First-principles data

transition-state theory on RPBE//r²SCAN+rVV10 predicts that the etch step (*O)3SiF + HF(g) + HF(g) → (*O)2SiF2 + *OH + HF(g) (HF breaking the Si-O back bond, with a second HF as the proton's relay) on amorphous SiO2 with an OH coverage of 4.1 nm⁻² (Si site with initial d(Si–F) = 1.59 Å and d(Si–O) = 1.60, 1.62, 1.63 Å, 1.45 nm² supercell) (remark: r2SCAN+rVV10 missed its lab check on barriers; a higher saddle may lie on the way; one patch of a glass that a learned potential made; one site of one small amorphous model; the reference surface relaxed to a lower form; the surface is metastable, as it has a lower form) has a log10 of the rate constant of crossing the barrier in s⁻¹ (from the adsorbed state, 25 °C) of -7.0, a log10 of the rate constant of crossing the barrier in s⁻¹ (from the adsorbed state, 250 °C) of 1.0 and a log10 of the rate constant of crossing the barrier in s⁻¹ (from the adsorbed state, 600 °C) of 5.3.